Simulation summary

Q: What does RPBE ΔSCF on r2SCAN+rVV10 geometries give for a surface Pt atom (bonded to 9 Pt, and to C of the adsorbate; 0.2 Å above the adsorbate-free surface's top heavy atom) beside the adsorbed product of the step AlMe2* → AlMe* + Me* (earlier: AlMe3 monomer dissociates at its bond to Me) on clean Pt(111) (coverage 0.94 per nm²) (remark: its lab check passed, but had no case like this; one Me had left the Al atom beforehand, which the equation doesn't show; the program warned about the relaxation's electronic state; the product may have lower forms)?
A: The Pt 4f7/2 core-level binding energy relative to E<sub>F</sub> (calibrated against one experimental peak) is 71.33 eV and the Pt 4f7/2 core-level shift with respect to the substrate line is 0.27 eV.

Q: What does PBEsol ΔSCF on r2SCAN+rVV10 geometries give for a Pt atom (in C8H13Pt; bonded to 4 C, and to N and Ga of the surface) of reacted Pt(MeCp)Me3 (split into C8H13Pt (on Ga and N) and CH3 (on Ga)) on bare GaN(10-10) surface (coverage 1.01 per nm²) (remark: its lab check passed, but had no case like this; its calibration, in a metal, may not carry over; other products may be lower; less sure for a transition metal in a compound)?
A: The Pt 4f7/2 BE (vs. E<sub>vac</sub> of the adsorbate-free surface, one-point calibration to experiment) is 77.72 eV.

Task: estimate the PBEsol ΔSCF on r2SCAN+rVV10 geometries result for a Pt atom (in a molecule with no bond to the surface; bonded to 8 C) of intact adsorbed Pt(MeCp)Me3 on surface-hydroxylated (0001) α-Al<sub>2</sub>O<sub>3</sub> (areal density of bridging OH = 15.3 nm⁻²) (coverage 0.73 per nm²) (remark: its lab check passed, but had no case like this; its calibration, in a metal, may not carry over; less sure for a transition metal in a compound).
Answer: Pt 4f7/2 BE (vs. E<sub>vac</sub> of the adsorbate-free surface, one-point calibration to experiment) 77.94 eV